Simulation summary

A Cd dopant on a Mg site (CdMg) (next to 12 Co, 3 Mg and 1 Nb) in Mg3NbCo8 in P3m1 (1 out of 9) was studied in DFT (r2SCAN), where its density of states within about 0.4 eV of the Fermi level equals 0.842 states/eV per atom, its spin polarisation near the Fermi level equals -48.96 %, its net spin moment of the cell equals 37.03 μB and its largest spin moment on one atom equals 1.863 μB. Within DFT-PBEsol, Hf2PtGa2 in C2/m is found to have a lowest optical phonon at the zone centre (negative if imaginary) of 66.54 cm⁻¹. The (010) surface of BeZnS2 in Pmn21 (14.5 Å film) was studied in PET-OMat-S (machine-learned potential), where its surface energy equals 0.47 J/m². Within DFT (LDA), the neutral As vacancy (VAs) in half-Heusler ZrIrAs (relative to the pure elements, supercell of 48 atoms) (remark: doubtful: it includes the strain energy of another functional's geometry) is found to have a defect formation energy of 5.00 eV. Sn substituting for In in AuCuIn in I4mm (11.1% Sn) was studied in MS-PBEl, where its density of states within about 0.4 eV of the Fermi level equals 0.305 states/eV per atom. Within hybrid DFT (HSE06), the (110) surface of RbCrCl3 in C2/c (12.0 Å film) (remark: not the ground state) is found to have a calculated band gap of 3.34 eV. Within HISS, the (100) surface of GaAl4As2Sb3 in I-4m2 (8.4 Å film) is found to have a calculated smallest direct gap of 1.743 eV. Within DFT-PBEsol, Pd4Ni4Pt in I4/mmm is found to have a net moment of 0.51 μB per atom. Within r2SCAN+rVV10+SOC, a Ga dopant on a Sn site (GaSn) in cubic Nb3Sn (1 out of 8) is found to have a density of states within about 0.4 eV of the Fermi level of 1.104 states/eV per atom. CaZnO2 in P3121 was studied in hybrid DFT (HSE06), where its calculated widest gap near the Fermi level equals 4.045 eV and its calculated gap between filled and empty levels equals 4.045 eV. Within hybrid DFT (HSE06), neutral antisite Cd on the Te sublattice (CdTe) (next to 4 Zn) in CdZn3Te4 in P-4m2 (supercell of 32 atoms) is found to have a calculated widest gap near the Fermi level of 1.033 eV and a calculated gap between filled and empty levels of 0.000 eV. Within AM05, CsRbBi2O5 in P1 (remark: doubtful) is found to have a hole mass (harmonic mean over directions) of 1.121 m_e. The (11-20) surface of TaMoN2 in P-6m2 (d_slab = 5.7 Å) was studied in optB88-vdW (remark: doubtful: it includes the strain energy of another functional's geometry), where its surface energy equals 2.73 J/m². CaSc4Ni5 in P4/mmm was studied in r2SCAN+rVV10, where its density of states within about 0.2 eV of the Fermi level equals 0.592 states/eV per atom. Within HISS, the (110) surface of Ti2Rh in I4/mmm (d_slab = 6.4 Å) is found to have a density of states within about 0.2 eV of the Fermi level of 0.863 states/eV per atom. Within DFT (r2SCAN), Sc2Zr2BiAs in I4mm is found to have a density of states within about 0.4 eV of the Fermi level of 0.832 states/eV per atom.